{"compound": "tetragonal RuBaAs", "space_group": "P4/nmm, #129", "system": "biaxially strained by -1% in the (001) plane", "method": "WC", "remark": "doubtful: it relaxed to a cell whose proportions differ from the given one's by over 8%", "density of states within about 0.2 eV of the Fermi level [states/eV per atom]": 0.779, "energy relative to the unstrained cell [meV/atom]": 1.687, "mean in-plane stress, positive in tension [GPa]": -1.048}
{"compound": "tetragonal Mg4BeSe5", "space_group": "I-4, #82", "method": "PBEsol", "bulk modulus [GPa]": 53}
{"compound": "OII-hafnium oxide", "system": "uniaxial [010] strain of -3%", "method": "r2SCAN", "lowest optical phonon at the zone centre (negative if imaginary) [cm⁻¹]": 91.08, "mean electronic relative permittivity": 5.341, "long-wavelength refractive index (mean over directions)": 2.311, "observed": "unstrained HfO2 (phase not stated): electronic permittivity = 4 (refractive index squared), refractive index = 1.95 (infrared)"}
{"compound": "AgZn3", "space_group": "I4/mmm", "method": "r2SCAN", "remark": "doubtful", "mean Fermi velocity [10⁵ m/s]": 10.97}
{"compound": "tetragonal TiZrAs", "space_group": "I4/mmm, #139", "system": "at 5 GPa", "method": "r²SCAN+SOC", "density of states within about 0.2 eV of the Fermi level [states/eV per atom]": 0.473}
{"compound": "Co4PtNi", "space_group": "P6/mmm", "system": "at 9 GPa", "method": "HSE06", "volume [Å³/atom]": 11.6}
{"compound": "triclinic Au2P2Se3S", "space_group": "P1, #1", "method": "rVV10", "lowest optical phonon at the zone centre (negative if imaginary) [cm⁻¹]": 49.61}
{"compound": "orthorhombic Ga4IrPdLa2", "space_group": "Amm2, #38", "method": "PBEsol", "lowest optical phonon at the zone centre (negative if imaginary) [cm⁻¹]": 57.92}